First-principles data

clean (100)-oriented MgO surface, surface Mg atom (bonded to 4 O, and to 2 F of the adsorbate; level with the adsorbate-free surface's top heavy atom) beside the adsorbed product of the step WF6 → WF5* + F*, coverage 0.71 × 10¹⁴ cm⁻²
functional: PBEsol ΔSCF on r²SCAN+rVV10 geometries
remark: its lab check passed, but had no case like this; its calibration, in a metal, may not carry over; the product may have lower forms
Mg 2p3/2 BE (vs. E_vac of the adsorbate-free surface, one-point calibration to experiment): 53.64 eV